Calculated properties

r²SCAN+U gives Zn2V3O8 (P6_3mc) an average Bader charge of Zn of 1.40 e, an average Bader charge of V of 2.19 e and an average Bader charge of O of -1.17 e.

HSE06 predicts that RbNaTlF3 (P2_1/m) has a calculated band-gap energy of 3.84 eV.

r²SCAN+U gives CuCr2O5 (C2/c) a modulus of rigidity of 87.9 GPa, a Young's modulus of 226 GPa, a Poisson ratio of 0.29, a density of 5.19 g/cm^3, a bulk modulus of 171 GPa and a universal anisotropy index A^U of 0.33.

r2SCAN predicts that Si (P2221) has a modulus of rigidity of 59.5 GPa, a Young's modulus of 146 GPa, a Poisson ratio of 0.23, a density of 2.25 g/cm^3, a bulk modulus of 90.0 GPa and a universal anisotropy index A^U of 0.14. Experimentally, Si (Fd-3m) has a shear modulus of 64.1 GPa, a Young's modulus of 179 GPa, a Poisson's ratio of 0.27 (single crystal, in (100) plane) and a bulk modulus of 97.9 GPa (298 K, adiabatic, Voigt-Reuss-Hill average). Experimentally, Si (diamond, Fd-3m) has a density of 2.32 g/cm³ (293 K).

r2SCAN predicts that Sm2Pd2In (P4/mbm) has a mean Sm Bader volume of 18.9 Å3, a mean Pd Bader volume of 24.3 Å3 and a mean In Bader volume of 28.0 Å3.

r2SCAN predicts that Ba2Rh2Zn3 (C2/m) has a formation energy of -0.37 eV atom⁻¹.

r²SCAN+rVV10 predicts that Ta2TeSe2 (C2/m) has a Ta 5d orbital occupancy per atom of 4.0, a Ta 5d-band center vs. EF (occupied states) of -2.59 eV, a Te 5s orbital occupancy per atom of 1.8, a Te 5s-band center vs. EF (occupied states) of -11.81 eV, a Te 5p orbital occupancy per atom of 4.1 and a Te 5p-band center vs. EF (occupied states) of -3.68 eV.

r2SCAN predicts that Mg2Ga (P-62m) has an imaginary part of the interband dielectric function at 0.5 eV of 37, an imaginary part of the interband dielectric function at 0.75 eV of 38, an imaginary part of the interband dielectric function at 1 eV of 44, an imaginary part of the interband dielectric function at 1.25 eV of 35, an imaginary part of the interband dielectric function at 1.5 eV of 55 and an imaginary part of the interband dielectric function at 2 eV of 44.

r2SCAN predicts that WRuZn (P4/nmm) has a formation energy of -0.07 eV atom⁻¹.

r2SCAN gives Ba3Pt2Au (Cmmm) a barium 5d density of states at the Fermi energy per eV per barium atom of 0.44, a platinum 5d density of states at the Fermi energy per eV per platinum atom of 0.075 and a gold 5d density of states at the Fermi energy per eV per gold atom of 0.025.

r2SCAN predicts that V3W (P4/mmm) has an average volume per atom of 14.0 Å^3/atom.

r2SCAN gives Mg3PdIn (C2/m) a maximum ρλ over the transport axes of 25.9 ×10⁻¹⁶ Ω m².

r²SCAN+rVV10 gives Dy4Sb3 (I-43d) an average volume per atom of 27.0 Å^3/atom.

r2SCAN gives La8Ir3PtAu4 (R-3m) a La 5d orbital occupancy per atom of 2.1, a La 5d-band center vs. EF (occupied states) of -2.63 eV, a La 4f orbital occupancy per atom of 0.2, a La 4f-band center vs. EF (occupied states) of -2.33 eV, an Ir 5d orbital occupancy per atom of 8.1 and an Ir 5d-band center vs. EF (occupied states) of -2.54 eV.

r2SCAN predicts that Ca4Pt3Au (Pmm2) has an intensity reflection coefficient at 450 nm of 48 %, an intensity reflection coefficient at 550 nm of 47 %, an intensity reflection coefficient at 633 nm of 48 % and an intensity reflection coefficient at 650 nm of 47 %.

r2SCAN predicts that HfVCAs (P6_3mc) has a nearest-neighbour V–C distance of 2.14 Å, a nearest-neighbour Hf–C distance of 2.26 Å and a nearest-neighbour V–As distance of 2.52 Å.

r2SCAN predicts that IrPd2Sb6 (P-31m) has an Ir 5d orbital occupancy per atom of 8.2, an Ir 5d-band center vs. EF (occupied states) of -2.92 eV, a Pd 4d orbital occupancy per atom of 9.2, a Pd 4d-band center vs. EF (occupied states) of -4.00 eV, a Sb 5s orbital occupancy per atom of 1.7 and a Sb 5s-band center vs. EF (occupied states) of -9.37 eV.

r2SCAN gives CaPdSn6 (Amm2) a calculated band-gap energy of 0.00 eV.

r²SCAN+U predicts that FeSn2F6 (P21/c) has a formation energy of -2.42 eV atom⁻¹.

r²SCAN+rVV10 gives K6AuI5 (C2/m) a nearest-neighbour K–Au distance of 3.39 Å and a nearest-neighbour K–I distance of 3.47 Å.

r2SCAN predicts that RhPd3Cu2 (P4/mmm) has an electric field gradient (EFG) Vzz at rhodium nuclei of -2.74 ×10²¹ V/m², a η of the EFG at Rh of 0.00, an electric field gradient (EFG) Vzz at copper nuclei of -0.33 ×10²¹ V/m², a η of the EFG at Cu of 0.00, a magnitude of e²qQ/h at the Cu site of 1.74 MHz and a highest Cu NQR frequency of 0.871 MHz.

r2SCAN predicts that RhSbO4 (Pnc2) has an average Bader charge of Rh of 1.47 e, an average Bader charge of Sb of 3.05 e and an average Bader charge of O of -1.13 e.

r²SCAN+rVV10 gives SrPb5Br12 (C2/m) a nearest-neighbour Pb–Br distance of 3.04 Å and a nearest-neighbour Sr–Br distance of 3.04 Å.

r2SCAN gives CaNiSi (P4/nmm) a C11 of 156 GPa, a C12 of 25.7 GPa, a C13 of 43.8 GPa, a C33 of 85.1 GPa, a C44 of 41.7 GPa and a C66 of 42.7 GPa.